Calculated properties

(101)-oriented α-cristobalite SiO₂ with a single-silanol surface concentration of 4.9 × 10¹⁴ cm⁻², O atom (in C3H8O2V; bonded to C and V; accepting an H bond from O) of the adsorbed product of the step O-VO(OiPr)2* → O-VHO(OiPr)* + Me2C=O (earlier: VO(OiPr)3 binds at O-H and loses OiPr as iPrOH), at a coverage of 0.61/nm² | HSE06 ΔSCF on r2SCAN+rVV10 geometries (remark: not checked against measurements; the product may have lower forms) | core-level O 1s binding-energy shift (relative to O bonded to C and V in gaseous VO(OiPr)3) 0.86 eV
3C-gallium monophosphide, (O_{P}–N_{P}) defect complex, charge +1, atom: O with 3 Ga at 2.01 Å, part of the defect | HSE06 ΔSCF on r2SCAN geometries (remark: such values missed their lab check; one k-point can split like atoms by about 0.3 eV) | O 1s core-level shift with respect to O_P in the +1 charge state -0.04 eV
amorphous Ga-Zn oxide (Ga:Zn = 1:2), O atom (of a hydroxyl; neighbours Ga at 1.85 Å (which has 4 O), Zn at 2.00 Å (4 O), Zn at 2.32 Å (5 O); H at 1.002 Å; 1.0 Å from the defect) at interstitial H (charge +1; as a hydroxyl; nearest metals Zn at 2.2 Å, Ga at 2.5 Å, Zn at 2.5 Å, Zn at 2.9 Å and Ga at 3.0 Å) | HSE06 ΔSCF on r2SCAN geometries (remark: a learned potential made the glass; without the cell's charged background, about 0.2 eV higher per unit of positive charge) | O 1s XPS binding energy shift vs. the mean over O atoms in the defect-free film 1.13 eV
amorphous 3:1:1 indium-gallium-zinc oxide, O atom (neighbours In at 2.04 Å (which has 5 O), In at 2.08 Å (6 O), In at 2.10 Å (4 O); 2.67 Å from the defect) at an O vacancy holding one H (charge -1; as H on metal; the missing O was bonded to 2 In and 2 Zn; nearest metals Zn at 1.7 Å, In at 1.9 Å, Zn at 2.2 Å, In at 2.4 Å and Zn at 3.3 Å) | LAK ΔSCF on r2SCAN geometries (remark: not checked against measurements; a learned potential made the glass; it may ionize in a larger cell; metals trap two of the electrons, and in HSE06 such forms are almost never as stable as charge +1; without the cell's charged background, about 0.2 eV higher per unit of positive charge) | O 1s XPS binding energy shift vs. the mean over O atoms in the defect-free film -0.57 eV